DFT results

Q: What does HSE06 on r2SCAN geometries give for the intrinsic SF on (111) in random-alloy ZB Cd₀.₇₅Hg₀.₂₅Te (no segregation) (remark: the same calculation in r2SCAN missed its lab check)?
A: The fault energy is 12.2 mJ/m².